Computed values

AgZnAlSe3 (space group Cc, #9)
functional: r2SCAN
formation energy: -0.8 eV/atom

LiHf3O6 (space group Cm)
functional: r2SCAN
formation energy: -3.4 eV/atom

YSeO3F (space group P-1)
functional: vdW-DF-cx
remark: doubtful: it includes the strain energy of another functional's geometry
formation energy: -2.4 eV/atom

Cd4MnPd5 (space group P4/mmm, #123)
functional: MS-B86bl
remark: not the ground state; doubtful: it includes the strain energy of another functional's geometry
formation energy: -0.4 eV/atom

In3AlN2As2 (space group Pm, #6)
functional: LAK
remark: doubtful: it includes the strain energy of another functional's geometry
formation energy: -0.2 eV/atom

ScBiGa2O6 (space group P-3)
functional: r2SCAN
formation energy: -2.3 eV/atom

La4Bi3Te (space group P2/c, #13)
functional: HSE06
remark: doubtful: it includes the strain energy of another functional's geometry
formation energy: -1.5 eV/atom

B5AlSb3As3 (space group P3m1)
functional: MACE-MPA-0 (machine-learned potential)
formation energy: 0.2 eV/atom